| crystal | space group | case | method | remark | E_f [eV] |
|---|---|---|---|---|---|
| TiCu₂Al | P2/m | neutral antisite titanium on the aluminum sublattice, 36-site supercell, all Δμ = 0 relative to the elemental phases | r2SCAN | - | 0.29 |
| Sr₂Pt₄CuAl₃ | P4̄m2 | neutral vacant aluminum site (4-fold site), 30-site supercell, all Δμ = 0 relative to the elemental phases | PBEsol | - | 2.08 |
| SrCu3Ge2 | P63/mmc | neutral Ge vacancy, 36-atom cell, from the pure elements | PBEsol | doubtful | 1.29 |
| MgPd₃P | P1̄ | neutral antisite phosphorus on the palladium sublattice (site 1 of 3), 30-site supercell, all Δμ = 0 relative to the elemental phases | optPBE-vdW | doubtful: it includes the strain energy of another functional's geometry | 1.43 |
| HfTiNi₂Ge₄ | P4mm | neutral antisite nickel on the hafnium sublattice, 32-site supercell, all Δμ = 0 relative to the elemental phases | PBEsol | - | 2.53 |
| Mn2FePdNi8 | Amm2 | neutral Fe-on-Ni antisite (site 5 of 5), 24-atom cell, from the pure elements | r2SCAN | - | 0.34 |
| In₄Al₃P₇ | R3m | neutral vacant aluminum site (site 2 of 3), 42-site supercell, all Δμ = 0 relative to the elemental phases | PBEsol | doubtful: a label or description may not fit the structure that was computed | 4.01 |
| W₂Si | I4/mcm | neutral interstitial carbon, 24-atom host supercell, Si-rich regime | revTPSS | doubtful: it includes the strain energy of another functional's geometry | 2.54 |
| PbSnSe2 | P-1 | neutral Pb-on-Sn antisite (site 1 of 2), 24-atom cell, from the pure elements | PBEsol | - | -0.16 |
| Ga₆P₅As | P2 | neutral vacant gallium site (next to 1 As and 3 P), 24-site supercell, all Δμ = 0 relative to the elemental phases | LDA | - | 3.92 |
| Ga₃Al₃N₄As₂ | P3m1 | neutral vacant nitrogen site (site 4 of 4), 36-site supercell, all Δμ = 0 relative to the elemental phases | r²SCAN+SOC | - | 3.06 |
| Y5RuIn4 | P4/mmm | neutral Y vacancy (site 2 of 3), 40-atom cell, from the pure elements | r2SCAN | - | 1.58 |